Pt5S7Se3 [P3m1], P3m1 order with 30% unlike pairs; rev-vdW-DF2; density of states within about 0.4 eV of the Fermi level: 0.174 states/eV per atom; energy relative to the P3m1 order with 20% unlike pairs: -0.744 meV/atom
Ti2NbVSi8 [C222, orthorhombic]; PBEsol; density of states within about 0.4 eV of the Fermi level: 0.314 states/eV per atom
Zr2TiTaSi8 [P2, monoclinic], under +3.38% shear between [100] and [010]; PBEsol; density of states within about 0.4 eV of the Fermi level: 0.262 states/eV per atom; energy relative to the unstrained cell: 4.831 meV/atom; shear stress: 3.040 GPa
NbMo3S8 [P-6m2, hexagonal]; LDA (remark: doubtful); density of states within about 0.4 eV of the Fermi level: 0.189 states/eV per atom
Cu6SbAsS8 [Pm]; rSCAN; density of states within about 0.4 eV of the Fermi level: 0.249 states/eV per atom
ordered Na0.5Li0.5Ni2O3 [P-3m1, trigonal]; PBE (remark: doubtful); density of states within about 0.4 eV of the Fermi level: 0.419 states/eV per atom; spin polarisation near the Fermi level: 70.43 %
WSnS4 [Imma, orthorhombic], (001)-plane biaxial strain: -3%, cell clamped out of plane; r2SCAN; density of states within about 0.4 eV of the Fermi level: 0.387 states/eV per atom
VZrN2Cl [F222]; PBEsol+U (remark: doubtful); density of states within about 0.4 eV of the Fermi level: 0.158 states/eV per atom
ordered Sn0.5Ge0.5Se2 [P2_1/c, monoclinic], uniaxially strained by +1.6% along [010]; PBEsol (remark: doubtful); density of states within about 0.4 eV of the Fermi level: 0.229 states/eV per atom
Co2Pd3Si10 [I4/mmm, tetragonal], biaxially strained by +1.6% in the (001) plane; PBEsol; density of states within about 0.4 eV of the Fermi level: 0.248 states/eV per atom; mean in-plane stress, positive in tension: 1.712 GPa
ordered Al2.5In0.5N2As [Cm, monoclinic], uniaxially strained by +1.2% along [001]; PBEsol; density of states within about 0.4 eV of the Fermi level: 0.048 states/eV per atom; energy relative to the unstrained cell: 0.514 meV/atom; uniaxial stress, positive in tension: 0.922 GPa
CoPd6Si [P4/mmm, tetragonal]; LDA; density of states within about 0.4 eV of the Fermi level: 1.077 states/eV per atom; largest spin moment on one atom: 1.951 μB